Computed values

Task: estimate the r²SCAN result for the (100) facet of Mg$_{2}$Ga$_{2}$Al$_{3}$ [No. 12] (9.5 Å thick).
Answer: γ$_{surf}$ 0.74 J m-2

Q: What does HSE06 give for SrMg$_{4}$Ga$_{2}$ [No. 65]?
A: The DOS within ~0.4 eV of E$_{F}$ is 0.334 states/eV per atom.